Calculated properties

Crystal & Space group & Functional & Enthalpy of formation [eV per atom] \\
\hline
AuCu5Ga2 & I4/mmm & PBEsol+D3(BJ) & -0.11 \\
Ag$_{4}$BrI$_{3}$ & I$\bar{4}$2m & SevenNet-0 (machine-learned potential) & -0.41 \\